Calculated properties

r²SCAN+rVV10 predicts that ZrCu<sub>3</sub>Te<sub>4</sub> (space group P-43m) has a reflectance dip wavelength of 400 nm and a reflectivity at the bottom of the spectral dip of 37 %. r²SCAN predicts that ordered Mg<sub>0.5</sub>Zn<sub>0.5</sub>Au (space group P4/mmm) has a reflectance dip wavelength of 620 nm and a reflectivity at the bottom of the spectral dip of 77 %. r²SCAN gives Ir<sub>2</sub>VTiCa (space group I-4m2) a reflectance dip wavelength of 440 nm and a reflectivity at the bottom of the spectral dip of 38 %. r²SCAN predicts that Cd<sub>3</sub>Th (space group P6<sub>3</sub>/mmc) has a reflectance dip wavelength of 400 nm and a reflectivity at the bottom of the spectral dip of 39 %. r²SCAN gives NiCaPN (space group P4/nmm) a reflectance dip wavelength of 670 nm and a reflectivity at the bottom of the spectral dip of 12 %. r²SCAN+rVV10 gives ZnC (space group P-3m1) a reflectance dip wavelength of 540 nm and a reflectivity at the bottom of the spectral dip of 22 %. r²SCAN gives AuAgPd<sub>2</sub>Sc<sub>4</sub> (space group R-3m) a reflectance dip wavelength of 490 nm and a reflectivity at the bottom of the spectral dip of 20 %. r²SCAN gives Sc<sub>8</sub>CSe<sub>3</sub>S<sub>3</sub> (space group R-3m) a reflectance dip wavelength of 460 nm and a reflectivity at the bottom of the spectral dip of 20 %. r²SCAN gives IrRh<sub>3</sub>Sc<sub>4</sub> (space group I4/mmm) a reflectance dip wavelength of 430 nm and a reflectivity at the bottom of the spectral dip of 28 %. r²SCAN gives Ni<sub>6</sub>MgSc<sub>5</sub> (space group Immm) a reflectance dip wavelength of 490 nm and a reflectivity at the bottom of the spectral dip of 34 %. r²SCAN predicts that ZnAg<sub>2</sub>Zr (space group P4mm) has a reflectance dip wavelength of 400 nm and a reflectivity at the bottom of the spectral dip of 38 %. r²SCAN gives Rh2HfIn (space group P4/mmm) a reflectance dip wavelength of 420 nm and a reflectivity at the bottom of the spectral dip of 38 %.